Q: What does DFT-r2SCAN give for X1-O₅SiY₂?
A: The hole Fröhlich polaron binding energy is 437 meV and the Fröhlich binding energy for electrons is 234 meV.

Task: estimate the DFT-r2SCAN result for rock-salt ZnO (space group Fm-3m).
Answer: hole Fröhlich polaron binding energy 174 meV and Fröhlich binding energy for electrons 73 meV

Q: What does DFT-r2SCAN give for HfZr₃O₈ (hafnium zirconium oxide) (space group P1̄)?
A: The hole Fröhlich polaron binding energy is 283 meV and the Fröhlich binding energy for electrons is 242 meV.

Task: estimate the DFT-r2SCAN result for InAl₇N₈ (indium aluminum nitride) (space group Cm).
Answer: hole Fröhlich polaron binding energy 213 meV and Fröhlich binding energy for electrons 70 meV

Q: What does DFT-r2SCAN give for rock-salt MgSe (space group Fm-3m)?
A: The hole Fröhlich polaron binding energy is 85 meV and the Fröhlich binding energy for electrons is 47 meV.

Q: What does DFT-r2SCAN give for HgCd₃Se₄ (mercury cadmium selenide) (space group P4̄3m)?
A: The hole Fröhlich polaron binding energy is 21 meV and the Fröhlich binding energy for electrons is 7 meV.

Q: What does DFT-r2SCAN give for Lu₆WO₁₂ (lutetium tungsten oxide) (space group R3̄)?
A: The hole Fröhlich polaron binding energy is 377 meV and the Fröhlich binding energy for electrons is 469 meV.

Q: What does DFT-r2SCAN give for beta-InSe?
A: The hole Fröhlich polaron binding energy is 15 meV and the Fröhlich binding energy for electrons is 7 meV.

Q: What does DFT-r2SCAN give for InAlN₂ (indium aluminum nitride) (space group Pmc2₁)?
A: The hole Fröhlich polaron binding energy is 109 meV and the Fröhlich binding energy for electrons is 41 meV.

Q: What does DFT-r2SCAN give for RbNbTe₂ (rubidium niobium telluride) (space group P6̄m2)?
A: The hole Fröhlich polaron binding energy is 4 meV and the Fröhlich binding energy for electrons is 6 meV.

Q: What does DFT-r2SCAN give for O₇STe₂ (space group Pmn2₁)?
A: The hole Fröhlich polaron binding energy is 265 meV and the Fröhlich binding energy for electrons is 221 meV.

Task: estimate the DFT-r2SCAN result for ilmenite-type MgGeO3 (space group R-3).
Answer: hole Fröhlich polaron binding energy 431 meV and Fröhlich binding energy for electrons 129 meV

Task: estimate the DFT-r2SCAN result for SSe₃Zn₄ (space group P4̄3m).
Answer: hole Fröhlich polaron binding energy 31 meV and Fröhlich binding energy for electrons 14 meV

Task: estimate the DFT-r2SCAN result for MgZnSe₂ (magnesium zinc selenide) (space group P4̄m2).
Answer: hole Fröhlich polaron binding energy 46 meV and Fröhlich binding energy for electrons 19 meV

Q: What does DFT-r2SCAN give for arsenopyrite-type P₂Rh (space group P2₁/c)?
A: The hole Fröhlich polaron binding energy is 6 meV and the Fröhlich binding energy for electrons is 13 meV.

Q: What does DFT-r2SCAN give for RbNa₂SmI₆ (rubidium sodium samarium iodide) (space group R3)?
A: The hole Fröhlich polaron binding energy is 111 meV and the Fröhlich binding energy for electrons is 172 meV.

Task: estimate the DFT-r2SCAN result for ZrMo₂O₈ (zirconium molybdenum oxide) (space group C2/m).
Answer: hole Fröhlich polaron binding energy 288 meV and Fröhlich binding energy for electrons 191 meV

Task: estimate the DFT-r2SCAN result for AgCuGa₂Se₄ (silver copper gallium selenide) (space group I4̄).
Answer: hole Fröhlich polaron binding energy 11 meV and Fröhlich binding energy for electrons 5 meV

Q: What does DFT-r2SCAN give for MgCdZn₂Te₄ (magnesium cadmium zinc telluride) (space group I4̄2m)?
A: The hole Fröhlich polaron binding energy is 18 meV and the Fröhlich binding energy for electrons is 9 meV.

Q: What does DFT-r2SCAN give for rutile F₂Mg?
A: The hole Fröhlich polaron binding energy is 551 meV and the Fröhlich binding energy for electrons is 226 meV.

Q: What does DFT-r2SCAN give for Cu₂Ga₂SeTe₃ (space group C2)?
A: The hole Fröhlich polaron binding energy is 5 meV and the Fröhlich binding energy for electrons is 2 meV.

Q: What does DFT-r2SCAN give for Mo₂SSe₃ (space group P3m1)?
A: The hole Fröhlich polaron binding energy is 1 meV and the Fröhlich binding energy for electrons is 1 meV.

Task: estimate the DFT-r2SCAN result for Cu2CdSiTeS3 (space group Cm).
Answer: hole Fröhlich polaron binding energy 23 meV and Fröhlich binding energy for electrons 10 meV

Q: What does DFT-r2SCAN give for GeMg₆O₈ (space group Fm3̄m)?
A: The hole Fröhlich polaron binding energy is 461 meV and the Fröhlich binding energy for electrons is 148 meV.

Task: estimate the DFT-r2SCAN result for W7MoSe16 (space group P-6m2).
Answer: hole Fröhlich polaron binding energy 1 meV and Fröhlich binding energy for electrons 1 meV

Q: What does DFT-r2SCAN give for Ag₂GaAlSe₄ (silver gallium aluminum selenide) (space group I4̄)?
A: The hole Fröhlich polaron binding energy is 19 meV and the Fröhlich binding energy for electrons is 9 meV.

Q: What does DFT-r2SCAN give for PbTi₃O₇ (lead titanium oxide) (space group P2₁/m)?
A: The hole Fröhlich polaron binding energy is 295 meV.

Q: What does DFT-r2SCAN give for Ag₂CdGa₂S₈Zn₃ (space group P1)?
A: The hole Fröhlich polaron binding energy is 47 meV and the Fröhlich binding energy for electrons is 19 meV.

Task: estimate the DFT-r2SCAN result for 3R-MoS₂.
Answer: hole Fröhlich polaron binding energy 0.4 meV and Fröhlich binding energy for electrons 0.4 meV

Q: What does DFT-r2SCAN give for BaSr₂PbF₈ (barium strontium lead fluoride) (space group I4/mmm)?
A: The hole Fröhlich polaron binding energy is 549 meV and the Fröhlich binding energy for electrons is 326 meV.

Task: estimate the DFT-r2SCAN result for InAl₃P₄ (indium aluminum phosphide) (space group P4̄3m).
Answer: hole Fröhlich polaron binding energy 23 meV and Fröhlich binding energy for electrons 18 meV

Q: What does DFT-r2SCAN give for B₂O₆Sr₃ (space group R3̄c)?
A: The hole Fröhlich polaron binding energy is 354 meV and the Fröhlich binding energy for electrons is 143 meV.